Calculated properties

## HfTa3C2 [No. 164]
r²SCAN results
number of electrons in occupied 5d states per Hf atom: 3.0
mean energy of the filled hafnium 5d states measured from the Fermi level: -2.45 eV
number of electrons in occupied 5d states per Ta atom: 3.8
mean energy of the filled tantalum 5d states measured from the Fermi level: -2.61 eV
number of electrons in occupied 2p states per C atom: 3.3
mean energy of the filled carbon 2p states measured from the Fermi level: -4.24 eV

## Ca3CuIn3Si2 [No. 189]
r²SCAN results
perceptual lightness L*: 82
colour parameter a*: -3
b*: 5
C* (CIELAB color): 6